Simulation summary

GeNbSe₄ (P2₁)
functional: HSE06 hybrid DFT
computed direct gap Eg^dir: 1.35 eV
computed band gap including spin-orbit coupling: 1.27 eV

V₁₂Si₃P (Pmmm)
functional: r2SCAN meta-GGA
modulus of rigidity (G): 95.1 GPa
modulus of elasticity: 248 GPa
Poisson's ratio ν: 0.30
universal anisotropy index (5G_V/GR + KV/KR − 6): 0.05

Ca₂LaNbO₆ (Pc), Ti_Nb, in the growth that favours it most
functional: r2SCAN with HSE06 band edges
defect formation energy E^f for a mid-gap Fermi level: 0.11 eV

Sc₃Zr₃FeBi₂ (P-62m)
functional: r2SCAN meta-GGA
mean spins by Hirshfeld partitioning (Fe): 2.25 μB